{"formula": "Sn2NbZrSe8", "sg": "Pm, monoclinic", "xc": "r2SCAN+D3(BJ)", "computed VBM–CBM gap [eV]": 0.00}
{"formula": "B19′ TiPd", "xc": "DFT (PBEsol)", "computed VBM–CBM gap [eV]": 0.00}
{"formula": "RhCa2", "sg": "Fm-3m, cubic", "xc": "r2SCAN+D3(BJ)-ATM+SOC", "computed VBM–CBM gap [eV]": 0.00}
{"formula": "Co4IrRu", "sg": "Amm2, orthorhombic", "case": "(010) surface plane, 7.8 Å thick", "xc": "HSE06 hybrid DFT", "computed VBM–CBM gap [eV]": 0.00}
{"formula": "Al3Ag4", "sg": "R3, rhombohedral", "xc": "HSE06 hybrid DFT", "computed VBM–CBM gap [eV]": 0.00}
{"formula": "ordered Hf0.2Ti0.8N", "sg": "I4/mmm, tetragonal", "xc": "HSE06 hybrid DFT", "computed VBM–CBM gap [eV]": 0.00}
{"formula": "ordered Cd0.4Zn0.6S0.2Se0.8", "sg": "C2, monoclinic", "case": "(100) surface plane, 4.6 Å thick", "xc": "r2SCAN+D4", "computed VBM–CBM gap [eV]": 1.81}
{"formula": "YNiGa", "sg": "Pnma", "case": "(010) surface, 8.5 Å film", "xc": "HSE06 hybrid DFT", "computed VBM–CBM gap [eV]": 0.00}
{"formula": "CrSrO4", "sg": "Imma, orthorhombic", "xc": "r2SCAN meta-GGA", "computed VBM–CBM gap [eV]": 2.75, "experiment": "CrSrO4 (P21/c): band gap = 2.44 eV"}
{"formula": "SnMoTi", "sg": "I4/mmm, tetragonal", "case": "(110) surface plane, 8.9 Å thick", "xc": "HSE06 hybrid DFT", "computed VBM–CBM gap [eV]": 0.00}
{"formula": "Sn4Pd2Sb", "sg": "R-3m, rhombohedral", "xc": "OFR2", "computed VBM–CBM gap [eV]": 0.00}
{"formula": "CuLa3", "sg": "Pnma, orthorhombic", "xc": "WC", "computed VBM–CBM gap [eV]": 0.00}
{"formula": "HfCu2Se2S", "sg": "P21/m, monoclinic", "xc": "LDA (VWN)", "computed VBM–CBM gap [eV]": 0.32}
{"formula": "AuCoHf2", "sg": "P21/m, monoclinic", "case": "(001) surface plane, 12.2 Å thick", "xc": "HSE06 hybrid DFT", "computed VBM–CBM gap [eV]": 0.00}
{"formula": "Y2PtAl", "sg": "P4/mmm", "xc": "r2SCAN+D3(BJ)+SOC", "computed VBM–CBM gap [eV]": 0.00}
{"formula": "NiHfSi3", "sg": "Cmmm, orthorhombic", "xc": "HSE06 hybrid DFT", "computed VBM–CBM gap [eV]": 0.00}
{"formula": "BiSr4Br5", "sg": "C2/m, monoclinic", "case": "(010) surface plane, 9.2 Å thick", "xc": "HISS+SOC", "computed VBM–CBM gap [eV]": 1.23}
{"formula": "Y6PSe3S2", "sg": "C2/m, monoclinic", "case": "(010) surface plane, 17.7 Å thick", "xc": "BEEF-vdW", "computed VBM–CBM gap [eV]": 0.00}
{"formula": "Al5Ni4Ti", "sg": "P4/mmm, tetragonal", "xc": "HSE06 hybrid DFT", "computed VBM–CBM gap [eV]": 0.00}
{"formula": "BiCdSr2Sb", "sg": "Cmc21, orthorhombic", "xc": "B3PW91", "computed VBM–CBM gap [eV]": 1.05}
{"formula": "GaNiPdBa", "sg": "R3m, rhombohedral", "case": "(11-20) surface plane, 4.3 Å thick", "xc": "PBEsol+DMFT", "computed VBM–CBM gap [eV]": 0.00}
{"formula": "ordered Ta0.2Nb0.8Ru", "sg": "P4/m, tetragonal", "case": "(101) surface plane, 11.2 Å thick", "xc": "HSE06 hybrid DFT", "computed VBM–CBM gap [eV]": 0.00}
{"formula": "CuSrSb", "sg": "P63/mmc, hexagonal", "xc": "r2SCAN meta-GGA", "remark": "doubtful: the gap is so narrow that the bands may be crossed or inverted", "computed VBM–CBM gap [eV]": 0.07}
{"formula": "Zr3O2", "sg": "R-3c, rhombohedral", "case": "(10-11) surface plane, 11.5 Å thick", "xc": "HSE06 hybrid DFT", "computed VBM–CBM gap [eV]": 0.00}